crystal & system & method & remark & result \\
\hline
bare Mo(110) & reaction TaCl5 → TaCl4* + Cl* at a full inhibitor layer of butanethiol (bound by BuSH → C4H9S* + ½ H2; 5.9 per nm²), 1.54 nm² cell, gas at 10 Pa & transition-state theory on optB88-vdW//r2SCAN+rVV10 & not checked against measurements; from a constrained structure, not a true saddle; its electronic state is in doubt; the final products' energy is unknown; the inhibitors move aside, over an unknown barrier; the top may be a constrained point on the way into the layer; with estimated vibrations & log₁₀ of the net reaction rate per surface site (s⁻¹) at 250 °C, side reactions ignored -26.5; log₁₀ of the net reaction rate per surface site (s⁻¹) at 400 °C, side reactions ignored -20.8; log₁₀ of the net reaction rate per surface site (s⁻¹) at 550 °C, side reactions ignored -17.1 \\
thermal ALD of Mo3Si on Si-terminated Mo3Si(110) from Mo(CO)6, then SiH4, then H2 & doses: 10 Pa for 2 s then 100 Pa for 10 s then 100 Pa for 10 s, with 5 s purges & a mean-field microkinetic model on optB88-vdW//rev-vdW-DF2 (worse than guessing on published processes) & this model missed its lab check; growth from the precursor alone may be false; the model has no sink for the precursor's carbon, so any that stays limits growth; no growth of Mo3Si; that may be false, as this functional puts deposition too far uphill & net Mo gain per ALD cycle at a substrate temperature of 100 °C 0.00 atoms/nm²; net Si gain per ALD cycle at a substrate temperature of 100 °C 0.00 atoms/nm²; net Mo gain per ALD cycle at a substrate temperature of 200 °C 0.0052 atoms/nm²; net Si gain per ALD cycle at a substrate temperature of 200 °C 0.010 atoms/nm²; net Mo gain per ALD cycle at a substrate temperature of 300 °C 0.018 atoms/nm²; net Si gain per ALD cycle at a substrate temperature of 300 °C 0.035 atoms/nm² \\
dissociative ionization of gaseous HCS into CH + S⁺ + 2 e⁻ by electron impact & - & r2SCAN-D4//ωB97X-D3(BJ) & not checked against measurements & thermodynamic energy threshold E$_{thr}$ at 0 K 16.67 eV \\
biaxially strained H-covered Si(001)-(2×1), ε = −1.5% & reaction BH3(g) + H* → BH2* + H2(g) (exchange with a surface group; the two bonds swap partners) at a surface Si atom, 2.29 nm² simulation cell & ωB97M-V//r2SCAN+rVV10 with a CCSD(T) cluster correction & not checked against measurements & E$_{ads}$ of the unreacted molecule (negative = bound) -0.61 eV; energy of the separated products relative to the separated reactants 0.11 eV; reaction energy ΔE, separated reactants → adsorbed products (before desorption) 0.09 eV; energy of desorption of the gaseous product 0.03 eV \\
amorphous phase of InGaZnO$_4$ (3 K/ps quench) & O atom (bonded to 2 Ga and 1 Zn; 3.23 Å from the defect) at an O vacancy (charge +2; the missing O was bonded to 1 In, 1 Ga and 2 Zn; nearest metals Zn at 2.2 Å, In at 2.5 Å, Ga at 2.7 Å, Zn at 3.0 Å and In at 3.5 Å) & LAK on r2SCAN geometries & such values missed their lab check; a learned potential made the glass; includes a lasting rearrangement of the glass & ¹⁷O NMR quadrupolar coupling parameter C_Q -4.42 MHz \\
HF on an initially clean (110) surface of RuAl & undissociated, 1.00 molecules/nm² & rev-vdW-DF2 & the same calculation in r2SCAN+rVV10 missed its lab check; at best metastable, as a reacted form is lower in r2SCAN+rVV10 & adsorption energy E$_{ads}$ (negative = exothermic) -0.26 eV \\
elementary step *SiCl$_3$OC(CH$_3$)(CHC(CH$_3$)(O)) → *acac + *SiCl$_3$ over RuSi(110) (CsCl-type, Ru/Si-terminated) & acac: acetylacetonate & harmonic transition-state theory on rev-vdW-DF2 & this method missed its lab check on barriers; DFT didn't follow the whole path & log10 of the reverse reaction rate per site in s⁻¹ at unit coverages and 300 °C -0.3; log₁₀ of the surface reaction probability per collision from the gas phase at 300 °C -2.9 \\
Ruddlesden-Popper Sr5Ti4O13 & stress-free, space group Ccce, the ideal Ruddlesden-Popper cell's axes a ≤ b, single domain at 0 K and fixed strain & r2SCAN+rVV10 with PBEsol's Born charges and ε∞ & this method missed its lab check; a very soft mode makes the permittivity uncertain along one axis; functionals disagree over twofold along one direction; functionals disagree on whether it's polar; the soft mode is very sensitive to the pseudopotentials & a-axis static dielectric constant 570; total (electronic + ionic) dielectric constant along b 570; static dielectric constant along c 48.5 \\